Simulation summary

[DFT (r2SCAN)] Zn5Mn2Sb (I4mm) (remark: not the ground state): total magnetic moment per atom = 0.00 μB per atom
[SevenNet-0 (machine-learned potential)] hexagonal intermetallic Ti2Sn (P6_3/mmc): Voigt–Reuss–Hill shear modulus = 20.84 GPa, polycrystalline Young's modulus (Hill) = 58.86 GPa, second-order elastic constant C11 = 148.9 GPa, second-order elastic constant C12 = 115.2 GPa, second-order elastic constant C13 = 74.63 GPa, second-order elastic constant C33 = 178.0 GPa
[hybrid DFT (HSE06)] V4CoNi3Si4 (Pmm2), at 8 GPa: average volume per atom = 12.7 Å³ per atom
[PET-OMat-S (machine-learned potential)] rhombohedral Ga5N2P3 (R3m): lowest ω_opt(Γ) (< 0 if imaginary) = 57.98 cm^-1